Calculated properties

Formula, Symmetry, Theory, Volume [Å³/atom]
Sc4Ti4SiGe3, I4mm, DFT-r2SCAN, 18.4
Cd3IrAu2, P4/mmm, BEEF-vdW, 19.1
Cu2MgSiSe2Te2, C2, DFT-HSE06, 25.0
Ca6ZrSe8, Fm-3m, PET-OMAD-S (machine-learned potential), 26.3
ZnInAlSe4, I-4, PET-OMAD-S (machine-learned potential), 25.2
TaMoIrPt, Pmmm, r²SCAN+SOC, 15.4
CdGa4Sb4Se, R3m, PET-OMAD-S (machine-learned potential), 28.5
Sc2InGaS6, Pm, HSE06+D3, 24.0